| Crystal | Space group | Theory | Result |
|---|---|---|---|
| Sr3SbBr3 | Pm-3m | r²SCAN + spin-orbit coupling | spin-splitting strength α in the conduction band 0.00 eV Å |
| Ag$_{2}$W$_{2}$O$_{7}$ (silver tungsten oxide) | #2 | r²SCAN | elastic stiffness C44 32.1 GPa; elastic stiffness C55 29.9 GPa; elastic stiffness C66 21.8 GPa; elastic stiffness C14 11.1 GPa; elastic stiffness C15 7.3 GPa; elastic stiffness C16 3.0 GPa |
| Cu$_{2}$ZnO$_{4}$ (copper zinc oxide) | #57 | r²SCAN | principal component of the electric field gradient at the copper site -12.9 ×10²¹ V/m²; quadrupole asymmetry parameter for copper 0.08; Cu quadrupolar coupling magnitude 68.8 MHz; highest nuclear quadrupole resonance frequency of copper 34.4 MHz; principal component of the electric field gradient at the zinc site -3.52 ×10²¹ V/m²; quadrupole asymmetry parameter for zinc 0.94 |
| Sr$_{3}$Zn$_{2}$Si$_{2}$ (strontium zinc silicide) | #12 | r²SCAN | plasma frequency ω$_{p}$ 2.42 eV; Fermi velocity v$_{F}$ (rms) 3.35 ×10⁵ m/s; resistivity–mean free path product (ρλ) 31.3 ×10⁻¹⁶ Ω m²; ω$_{p}$,min 1.90 eV; plasma frequency along the direction where it is highest 2.76 eV; ρ$_{0λ}$ along the best axis 22.9 ×10⁻¹⁶ Ω m² |
| Ca$_{4}$BiAsN | #63 | r²SCAN+rVV10 | Bi 6s orbital occupancy per atom 1.8; centroid of the occupied Bi 6s PDOS (E$_{F}$ = 0) -9.79 eV; Bi 6p orbital occupancy per atom 4.7; centroid of the occupied Bi 6p PDOS (E$_{F}$ = 0) -1.07 eV; As 4s orbital occupancy per atom 1.8; centroid of the occupied As 4s PDOS (E$_{F}$ = 0) -9.15 eV |
| sudburyite (PdSb) | - | r²SCAN | reflectivity for light of wavelength 450 nm 58 %; reflectivity for light of wavelength 550 nm 72 %; reflectivity for light of wavelength 633 nm 73 %; reflectivity for light of wavelength 650 nm 74 % |
| PdAsS | #198 | r²SCAN | S quadrupolar coupling magnitude 12.1 MHz; highest nuclear quadrupole resonance frequency of sulfur 6.05 MHz |
| ErNi4As2 | P4_2/mnm | r²SCAN | imaginary part of the interband dielectric function at 3 eV 9.7; imaginary part of the interband dielectric function at 5 eV 8.5 |
| Zr-Nb-Fe compound Zr$_{3}$NbFe$_{8}$ | #160 | r²SCAN | DOS(E$_{F}$) 0.68 per eV per atom |
| Mg-Ga-Al compound Mg$_{16}$GaAl$_{12}$ | #217 | r²SCAN | reflectivity for light of wavelength 450 nm 86 %; reflectivity for light of wavelength 550 nm 86 %; reflectivity for light of wavelength 633 nm 85 %; reflectivity for light of wavelength 650 nm 85 % |
| Ti-Rh-Ir compound Ti$_{2}$Rh$_{5}$Ir | #38 | r²SCAN | DOS(E$_{F}$) 0.73 per eV per atom |
| RhPt2Cu | I4/mmm | r²SCAN | unscreened Drude ħω_p 4.81 eV; minimum Drude plasma frequency over polarization directions 3.36 eV; −Re(ε)/Im(ε) at a wavelength of 633 nm 0.70; solar absorptivity of the opaque material 27 %; fraction of daylight transmitted by a 10-nm-thick film 13 %; width of the hyperbolic frequency range 0.00 eV |